Calculated properties

LDA predicts that ZrTaSi2O7 (C2) (remark: doubtful: it includes the strain energy of another functional's geometry) has a formation energy per atom of -3.0 eV atom⁻¹.

LAK predicts that TaNiSi (F-43m) (at 10 GPa) has a calculated energy band gap of 0.0 eV.

LDA predicts that rhombohedral scandium aluminum oxide (ScAlO3) (R-3) has a formation energy per atom of -3.7 eV atom⁻¹.

r2SCAN gives triclinic ordered Ag2Te0.25Se0.75 (P1) a highest Gamma-point phonon wavenumber of the calculated cell of 174.6 cm^-1 and an enthalpy of mixing ΔH_mix from the P212121 end members Ag2Te and Ag2Se of 4.369 meV atom⁻¹.

HSE06 gives rhombohedral Zn4Cd2S5Se (R3m) a calculated energy band gap of 2.3 eV.

PBEsol+SOC gives tetragonal Cr-Co compound CrCo4 (I4/m) (remark: doubtful) a density of states within about 0.4 eV of the Fermi energy of 1.437 states/eV per atom, a largest atomic spin magnetic moment of 1.340 Bohr magnetons and a maximum absolute local orbital moment of 0.061 Bohr magnetons.

rVV10 predicts that LiSeS7 (Cm) has a density of states within about 0.2 eV of the Fermi energy of 0.272 states/eV per atom.

r2SCAN gives trigonal ZnSrS2O8 (P-3m1) a lowest Γ-point phonon frequency excluding acoustic modes (imaginary reported as negative) of -91.54 cm^-1.

HSE06 predicts that Ta3Nb5Pt2 (Amm2) has a formation energy per atom of -0.3 eV atom⁻¹.

r2SCAN predicts that TiNb2Mo3 (P4/mmm) has a ρ0λ along c of 6.784 10⁻¹⁶ Ω m².

r2SCAN gives monoclinic Mg-Cd-Sc-In compound Mg2CdSc6In3 (C2/m) a cell length a of 10.67 Å, a b of 6.487 Å, a unit-cell parameter c of 7.767 Å, a mass density of 4.806 g/cm3, an average distance from each atom to its closest neighbor of 3.104 Å and a lattice angle β of the conventional cell of 94.67 deg.

PBEsol predicts that monoclinic PbZnNa2SeS3 (Cm) (remark: doubtful: the gap is so narrow that the bands may be inverted) has a conduction-band effective mass of 0.16 m_0.

PBEsol gives cubic Li-Pt-In compound LiPtIn2 (Fm-3m) a resistivity ρ at 300 K of 11 uOhm cm.

vdW-DF3-opt1 predicts that orthorhombic Ga2BaSe2Te2 (Cccm) has a calculated smallest direct gap of 1.018 eV.

HSE06 predicts that tetragonal yttrium hafnium zirconium nitride (YHfZr2N) (P4/mmm) (at the lattice parameters of ScHfZr2N) has a density of states within about 0.2 eV of the Fermi energy of 0.756 states/eV per atom.

rVV10 predicts that ScAs3Se4Te2 (Cm) (on the lattice of ScSb3Se4Te2) has a lowest Γ-point phonon frequency excluding acoustic modes (imaginary reported as negative) of -56.14 cm^-1.